First-principles data

formula; system; functional; remark; result
bare Rh(111); ordered monolayer of the thiol C6H6S (R-SH → RS* + ½ H2, R = phenyl), 4.02 molecules per nm², 2 per cell; rev-vdW-DF2; "not checked against measurements; a ring has leant over, and binds through its carbons"; "monolayer formation energy per molecule from the uncoated substrate and the vapor (negative values favorable) -2.17 eV; area-normalised energy of reaction between the uncoated substrate and the vapour (negative when exothermic) -8.7 eV/nm²"
pristine (111) facet of Pt; ordered monolayer of the phosphonic acid C8H19O3P (R-PO(OH)2 → RPO3* + H2, R = octyl), molecular coverage 4.28 nm⁻², 2 per periodic cell; BEEF-vdW on rev-vdW-DF2 geometries; not checked against measurements; "monolayer formation energy per molecule from the uncoated substrate and the vapor (negative values favorable) 0.23 eV; surface work function prior to functionalisation 5.92 eV"
pristine (0001) facet of Ti; ordered monolayer of the amine C12H27N (R-NH2 → RNH2*, R = dodecyl), molecular coverage 4.49 nm⁻², 1 per periodic cell; r2SCAN+rVV10 on rev-vdW-DF2 geometries; "not checked against measurements; r2SCAN+rVV10's magnetism here may be an artefact; without spin, though the layer may be magnetic"; monolayer formation energy per molecule from the uncoated substrate and the vapor (negative values favorable) -2.16 eV
pristine (111) facet of Ag; ordered monolayer of the carboxylic acid C7H6O2 (R-COOH → RCOO* + ½ H2, R = phenyl), molecular coverage 4.63 nm⁻², 2 per periodic cell; r2SCAN+rVV10 on rev-vdW-DF2 geometries; not checked against measurements; "monolayer formation energy per molecule from the uncoated substrate and the vapor (negative values favorable) -0.92 eV; surface work function prior to functionalisation 4.53 eV"
bare Mo(110); ordered monolayer of the carboxylic acid C8H8O2 (R-COOH → RCOO* + ½ H2, R = benzyl), 4.77 molecules per nm², 2 per cell; rev-vdW-DF2; "not checked against measurements; a carboxylate has bent over, and binds through its carbon too"; "monolayer formation energy per molecule from the uncoated substrate and the vapor (negative values favorable) -2.67 eV; area-normalised energy of reaction between the uncoated substrate and the vapour (negative when exothermic) -12.7 eV/nm²"
anatase-type TiO₂ with a clean exposed (101) plane; ordered monolayer of the carboxylic acid C12H22O2 (R-COOH → RCOO* + H*, R = undec-10-enyl, H* on a surface anion), molecular coverage 2.58 nm⁻², 1 per periodic cell; r2SCAN+rVV10 on rev-vdW-DF2 geometries; not checked against measurements; monolayer formation energy per molecule from the uncoated substrate and the vapor (negative values favorable) -2.22 eV
pristine (100) facet of Cu; ordered monolayer of the phosphonic acid C12H24F3O3P (R-PO(OH)2 → RPO3H* + ½ H2, R = 12,12,12-trifluorododecyl), molecular coverage 3.94 nm⁻², 1 per periodic cell; BEEF-vdW on rev-vdW-DF2 geometries; not checked against measurements; "monolayer formation energy per molecule from the uncoated substrate and the vapor (negative values favorable) -2.05 eV; surface work function prior to functionalisation 4.73 eV"
bare Al(111); ordered monolayer of the alkyne C14H26 (R-C≡CH → RCC* + ½ H2, R = dodecyl), 4.15 molecules per nm², 2 per cell; optB88-vdW on rev-vdW-DF2 geometries; "not checked against measurements; a thicker slab binds a little more weakly"; monolayer formation energy per molecule from the uncoated substrate and the vapor (negative values favorable) -1.89 eV
adsorbate-free AlN(101̄0); ordered monolayer of the carboxylic acid C13H10O2 (R-COOH → RCOO* + H*, R = biphenyl-4-yl, H* on a surface anion), molecular coverage 3.24 nm⁻², 1 per periodic cell; rev-vdW-DF2; not checked against measurements; "monolayer formation energy per molecule from the uncoated substrate and the vapor (negative values favorable) -5.23 eV; area-normalised energy of reaction between the uncoated substrate and the vapour (negative when exothermic) -16.9 eV/nm²"
pristine (110) facet of Ta; ordered monolayer of the thiol C12H10S (R-SH → RS* + ½ H2, R = biphenyl-4-yl), molecular coverage 5.21 nm⁻², 2 per periodic cell; BEEF-vdW on rev-vdW-DF2 geometries; not checked against measurements; "monolayer formation energy per molecule from the uncoated substrate and the vapor (negative values favorable) -2.35 eV; surface work function prior to functionalisation 5.01 eV"
Al₂O₃(0001) (α phase, clean surface); ordered monolayer of the thiol C7H8S (R-SH → RS* + H*, R = benzyl, H* on a surface anion), molecular coverage 2.56 nm⁻², 1 per periodic cell; optB88-vdW on rev-vdW-DF2 geometries; not checked against measurements; monolayer formation energy per molecule from the uncoated substrate and the vapor (negative values favorable) -2.51 eV
pristine (0001) facet of Ru; ordered monolayer of the carboxylic acid C7H5F9O2 (R-COOH → RCOO* + ½ H2, R = 1H,1H,2H,2H-perfluorohexyl), molecular coverage 3.17 nm⁻², 2 per periodic cell; optB88-vdW on rev-vdW-DF2 geometries; not checked against measurements; monolayer formation energy per molecule from the uncoated substrate and the vapor (negative values favorable) -1.99 eV